Calculated properties

Within GGA-PBE, a (010)-oriented surface of HfMoP2 (space group Imm2, no. 44) (6.8 Å thick film) is found to have an average nearest-neighbour interatomic distance of 2.503 Å, a separation of the film's two opposite outermost atomic planes of 5.593 Å and a shortest interatomic distance d_min of 2.392 Å.
A freestanding sheet of Al3Se2S was studied in GGA-PBE, where its average nearest-neighbour interatomic distance equals 2.401 Å, its thickness excluding van der Waals radii equals 5.027 Å, its cell parameter a equals 3.711 Å, its b-axis length equals 19.26 Å and its average distance from Al to its 4 nearest neighbors equals 2.466 Å.
A sheet of SnBiSbTe4 (space group R3m) (1 layer) was studied in rev-vdW-DF2, where its average nearest-neighbour interatomic distance equals 3.052 Å, its thickness excluding van der Waals radii equals 11.45 Å and its cell parameter a equals 4.355 Å.
Within GGA-PBEsol, a (010)-oriented surface of TiTa (space group Cmmm, no. 65) (6.9 Å thick film) is found to have an average nearest-neighbour interatomic distance of 2.717 Å, a separation of the film's two opposite outermost atomic planes of 4.398 Å and a shortest interatomic distance d_min of 2.708 Å.
A freestanding sheet of WSeTe (space group P-3m1, no. 164) (N = 4 layers) was studied in PBE+D3(BJ), where its average nearest-neighbour interatomic distance equals 2.602 Å, its thickness excluding van der Waals radii equals 23.30 Å and its average layer spacing d_avg equals 6.570 Å.
Within r²SCAN, a (110)-oriented surface of SrCu2Sb2 (space group P4/nmm, no. 129) (9.0 Å thick film) is found to have an average nearest-neighbour interatomic distance of 2.724 Å, a separation of the film's two opposite outermost atomic planes of 7.308 Å and a shortest interatomic distance d_min of 2.549 Å.
The (100) surface of Pb5S4Se (space group C2/m) (6.2 Å film) was studied in GGA-PBE, where its average nearest-neighbour interatomic distance equals 2.746 Å, its separation of the film's two opposite outermost atomic planes equals 4.816 Å and its shortest interatomic distance d_min equals 2.719 Å.
The (001) surface of bcc Fe (space group Im-3m) (9.9 Å film) was studied in GGA-PBE, where its average nearest-neighbour interatomic distance equals 2.453 Å, its separation of the film's two opposite outermost atomic planes equals 8.575 Å and its shortest interatomic distance d_min equals 2.445 Å.